According to r2SCAN+rVV10//rev-vdW-DF2, CH3C(C)C_ads on nickel (111) (remark: the same calculation in rev-vdW-DF2 missed its lab check) has a formation energy relative to CH4(g) and H2(g) of 5.20 eV.
At the r2SCAN level, the O2 interstitial in amorphous Ga-Zn oxide with a cation ratio of Ga:Zn = 1:2 (at a site beside a void where it rests at charge 0 as a triplet O2 molecule, with O bonded to no metal, and O bonded to Zn at 2.48 Å, Fermi level at the conduction band minimum, against O2 gas) (remark: a learned potential made the glass; not checked against measurements, and a related check on crystals missed; without dispersion; one site in one model) shows a defect formation energy, q = -1 of -0.49 eV.